optB88-vdW//rev-vdW-DF2 run on the reaction CH3CH2I* → CH3CHI* + H* on Mo(110) precovered with 2.3 (Cp) per nm², 1.75 nm² cell (remark: the same calculation in rev-vdW-DF2 missed its lab check on clean surfaces' barriers; the clean surface's value is doubtful; only an estimate, as no saddle converged; a reactant or product has no intact minimum; the clean surface's cell may differ in width; further bonds break past the saddle) finished: energy of the transition state less that on the clean surface, both relative to the gas = 0.02 eV
r2SCAN+rVV10 run on monolayer of Ga2SSe2 adopting the α-In2Se3 structure, layer sequence Se–Ga–Se–Ga–S from top to bottom, the polar form is the one with its fourfold metal below, uniform polarization reversal at fixed lattice, starting with the fourfold metal below and sixfold above, s is the path length over all atoms (remark: not checked against measurements) finished: height of the middle anion above the metals' mean at s = 0.34 Å = 0.35 Å, height of the middle anion above the metals' mean at s = 0.67 Å = 0.31 Å, height of the middle anion above the metals' mean at s = 1 Å = 0.25 Å, height of the middle anion above the metals' mean at s = 1.33 Å = 0.19 Å, height of the middle anion above the metals' mean at s = 1.65 Å = 0.12 Å, height of the middle anion above the metals' mean at s = 1.97 Å = 0.04 Å
HSE06 on r2SCAN geometries run on a-Ga-Zn-O (cation ratio Ga:Zn = 1:1), O atom (bonded to 2 Ga and 1 Zn; 2.46 Å from the defect) at interstitial H (charge +1; as a hydroxyl; nearest metals Zn at 2.4 Å, Zn at 2.4 Å, Zn at 2.4 Å, Zn at 2.7 Å and Ga at 2.7 Å) (remark: such values missed their lab check; a learned potential made the glass) finished: quadrupole coupling C_Q of ¹⁷O = 5.29 MHz
r2SCAN+rVV10 run on (0001)-oriented hexagonal La2O3 with a hydroxylated surface carrying 10.0 OH sites per nm², surface O atom (bonded to H and 3 La, and to Al of the adsorbate; 0.1 Å above the adsorbate-free surface's top heavy atom) beside the adsorbed product of the step O-H* + O-AlMeCl* → (O)2AlCl* + CH4 (earlier: AlMe2Cl monomer binds at O-H and loses Me as CH4), coverage 0.83 per nm² (remark: one of several forms of this termination; the surface is metastable, as it has a lower form; the product may have lower forms) finished: bond length O-H = 0.96 Å, shortest bond length O-La = 2.95 Å, longest bond length O-La = 3.10 Å, bond length O-Al (to the adsorbate) = 1.84 Å
ωB97M-V/C-PCM//B3LYP-D4 run on Ge–H bond-breaking reaction of GeH(SiH3)2–H, a cluster model for SiGe, with NH2O⁻(aq), 3 further explicit waters, etchant at 1 mol/L, direct path with no adduct (remark: this method missed its lab check; ωB97M-V's barriers for Ge and SiGe are far above those from measured etch rates) finished: Gibbs energy barrier at 25 °C (largest rise from the reactants or any minimum reached first) = 118.7 kJ/mol, log10 of the Eyring rate per bond in s⁻¹ (25 °C, 1 mol/L of etchant) = -8.0
r2SCAN+rVV10 on rescaled r2SCAN geometries run on TiTaN2 (I4_1/amd), H bound to the Ti vacancy (remark: not checked against measurements; the real crystal is probably full of vacancies, unlike this ideal one) finished: log10 of the vacancies per host atom needed to trap half of the H (100 °C) = -15.1, log10 of the vacancies per host atom needed to trap half of the H (400 °C) = -8.5, log10 of the vacancies per host atom needed to trap half of the H (800 °C) = -5.5
PBE0-D3(BJ)//ωB97X-D3(BJ) run on gas-phase ion-pair formation e⁻ + NbCl4(OSiMe3) → NbCl4⁻ + OSiMe3⁺ (rearranged) + e⁻ (remark: not checked against measurements) finished: thermochemical threshold energy at 0 K = 7.46 eV
RPBE run on Co in place of Al at the coincident-lattice interface between the Al-terminated (001) face of θ-CuAl2 and the Ta-terminated (0001) face of WC-type TaN, one solute atom per 1.08 nm², matched at 3:15 surface cells, rotated by 15°, TaN strained by 0.1% and -3.7% (remark: not checked against measurements; an idealized interface, with no sites tried inside the TaN; a lower, rearranged form isn't counted) finished: segregation energy from a substitutional site in bulk CuAl2 (negative if bound) (most stable site) = -0.84 eV